Q: What does SOGGA give for InGa3P2Sb2 in R3m?
A: The lowest optical phonon frequency at Γ (imaginary shown as negative) is 25.88 cm-1.

Q: What does LDA give for WMo5 in P-3m1, no. 164?
A: The electronic DOS in a window of about ±0.2 eV centered on the Fermi energy is 0.612 states/eV per atom.

Q: What does MACE-MPA-0 (machine-learned potential) give for La2NiPtSi2 in Pc, no. 7?
A: The bulk modulus B0 is 81 GPa.

Q: What does HSE06 give for RuPtO4 in Cmmm, no. 65 (+1.2% biaxial strain parallel to (001)) (remark: doubtful: the run may have ended in a false, metastable or unconverged electronic or spin state; without LO-TO splitting)?
A: The highest-frequency Γ mode without LO–TO splitting is 749 cm-1.

Task: estimate the PBEsol result for CrSnO2 in P63/mmc.
Answer: volume 13 Å³ per atom

Q: What does r2SCAN+SOC give for Pb4SSeTe2 in P3m1?
A: The hole effective mass (harmonic mean over directions) is 0.305 mₑ.

Q: What does r2SCAN give for KCdTlCl6 in P312, no. 149 (remark: without LO-TO splitting)?
A: The highest-frequency Γ mode without LO–TO splitting is 248 cm-1.

Task: estimate the PBEsol result for Ba2SrS3 in Immm.
Answer: lowest optical phonon frequency at Γ (imaginary shown as negative) 78.32 cm-1, ε∞ (isotropic average) 4.961 and zero-frequency electronic refractive index (directional average) 2.227

Task: estimate the PET-OMat-S (machine-learned potential) result for Hf2ZrIr6Pt3 in C2/m, no. 12 (-0.75% biaxial strain parallel to (001)) (remark: without LO-TO splitting).
Answer: highest-frequency Γ mode without LO–TO splitting 213 cm-1

Task: estimate the HSE06 result for HfZr2C2 in R-3m, no. 166 (fixed HfTi2C2 cell).
Answer: electronic DOS in a window of about ±0.2 eV centered on the Fermi energy 0.253 states/eV per atom

Task: estimate the SOGGA11 result for HfAuPtZn in F-43m, no. 216.
Answer: electronic DOS in a window of about ±0.2 eV centered on the Fermi energy 0.461 states/eV per atom, mean Fermi velocity ⟨vF⟩ 7.314 10⁵ m/s, Drude plasma energy ħω_p averaged over directions 6.279 eV and direction-averaged resistivity scaling figure of merit (ρ0λ) 9.699 10⁻¹⁶ Ω m²

Q: What does PET-OMAD-S (machine-learned potential) give for La4O in Pm-3m, no. 221?
A: The bulk modulus B0 is 66 GPa.

Task: estimate the PBEsol result for Au2InSn2Sb in P-4m2, no. 115.
Answer: lowest optical phonon frequency at Γ (imaginary shown as negative) 43.94 cm-1, ρab (phonon-limited, 300 K) 21.33 μΩ cm, c-axis electron-phonon resistivity at 300 K 17.88 μΩ cm, λep 0.597 and electronic mean free path at T = 300 K 7.002 nm

Task: estimate the vdW-DF2 result for IrNiCuAl3 in P4mm, no. 99.
Answer: bulk modulus B0 138 GPa

Q: What does PBEsol+D3(BJ) give for CaCu2GeS4 in I222, no. 23?
A: The hole effective mass (harmonic mean over directions) is 0.831 mₑ.

Task: estimate the OFR2 result for BaZnGe in P-6m2, no. 187.
Answer: E_form -0.6 eV/atom

Q: What does LDA give for Mg2Al3InO8 in Cm, no. 8?
A: The E_form is -3.0 eV/atom.

Task: estimate the EV93 result for B2NP in Pmn21, no. 31.
Answer: effective mass of electrons 0.64 mₑ

Task: estimate the HSE06 result for RuCuAl in Cmcm.
Answer: calculated bandgap 0.0 eV

Q: What does r2SCAN+D3(BJ) give for As2OSe2 in C2/m (remark: without LO-TO splitting)?
A: The highest-frequency Γ mode without LO–TO splitting is 645 cm-1.

Task: estimate the SevenNet-0 (machine-learned potential) result for CsCo2P2 in I4/mmm, no. 139.
Answer: E_form -0.6 eV/atom

Task: estimate the SCAN result for RaSrSeTe in R3m, no. 160.
Answer: hole effective mass (harmonic mean over directions) 0.490 mₑ

Q: What does PET-OMat-S (machine-learned potential) give for Sc3RuAg2 in P4/mmm, no. 123?
A: The bulk modulus B0 is 92 GPa.

Task: estimate the HSE06 result for SrLaAg2Ge2 in P-3m1 (remark: doubtful: it relaxed to a cell whose proportions differ from the given one's by over 8%).
Answer: electronic DOS in a window of about ±0.2 eV centered on the Fermi energy 0.489 states/eV per atom, polycrystalline shear modulus in the Voigt-Reuss-Hill approximation 32.35 GPa, VRH-averaged elastic modulus E 81.28 GPa, elastic stiffness c11 122.7 GPa, elastic stiffness c12 32.66 GPa and elastic stiffness c13 38.60 GPa